1. amorphous In-Ga-Zn oxide (In:Ga:Zn = 1:3:2), In atom (neighbours O at 2.09, 2.09, 2.15, 2.20 and 2.24 Å; nearest metal In at 3.26 Å; 4.94 Å from the defect) at an O vacancy holding one H (charge 0; as H on metal; the missing O was bonded to 1 In and 2 Ga; nearest metals Ga at 1.8 Å, Ga at 2.0 Å, In at 2.4 Å, Zn at 3.3 Å and In at 3.6 Å): HSE06 on r2SCAN geometries (remark: a learned potential made the glass; this form is never the stable one in HSE06) local s spin magnetization inside the PAW sphere 0.004 electrons, p spin population ρp inside the atom's PAW sphere 0.000 electrons, d spin density integrated over the atom's PAW sphere 0.001 electrons
2. amorphous multicomponent oxide with In, Ga and Zn cations in a mole ratio of 2:1:1, In atom (neighbours O at 2.09, 2.12 and 2.17 Å; H at 1.91 Å; nearest metal Ga at 3.17 Å; 1.71 Å from the defect) with the most spin in its sphere at an O vacancy holding one H (charge 0; as H on metal; the missing O was bonded to 2 In and 1 Ga; nearest metals In at 1.7 Å, Ga at 2.0 Å, In at 2.2 Å, Zn at 3.8 Å and In at 3.9 Å): r2SCAN meta-GGA (remark: a learned potential made the glass; it may ionize in a larger cell; this form is never the stable one in HSE06) local s spin magnetization inside the PAW sphere 0.072 electrons, p spin population ρp inside the atom's PAW sphere 0.049 electrons, d spin density integrated over the atom's PAW sphere 0.011 electrons